G0W0@ωB97X-D3(BJ)//ωB97X-D3(BJ) gives gaseous SiMe3(OCH2CF3) (name: trimethyl(2,2,2-trifluoroethoxy)silane) (remark: not checked against measurements) an ionization energy of occupied level 24, counted from the highest, degenerate levels grouped of 38.3 eV and an ionization energy of occupied level 25, counted from the highest, degenerate levels grouped of 40.9 eV.